At the r2SCAN+SOC level, SnTaTiHf [P4mm] shows a DOS within ~0.2 eV of E$_F$ of 0.615 states/eV per atom and an avg. Fermi velocity v$_F$ of 3.968 10⁵ m/s.
At the rev-vdW-DF2 level, SnTaS$_3$Te [P3m1] shows a DOS within ~0.2 eV of E$_F$ of 0.678 states/eV per atom.
At the r²SCAN level, AlZnNi [P4$_2$/mmc] (on the lattice of NiZnGa) shows a DOS within ~0.2 eV of E$_F$ of 0.355 states/eV per atom, a maximum spin magnetic moment on a single atom of 0.000 μB, a Drude ħω_p (rms average over x, y and z) of 6.409 eV, a Drude ħω_p (ab-plane component) of 6.939 eV, a bare c-axis plasma frequency ω$_p$,c of 5.189 eV and a direction-averaged ρλ of 10.31 10⁻¹⁶ Ω m².
At the HISS level, CuTiZr [Imma] shows a DOS within ~0.2 eV of E$_F$ of 1.071 states/eV per atom.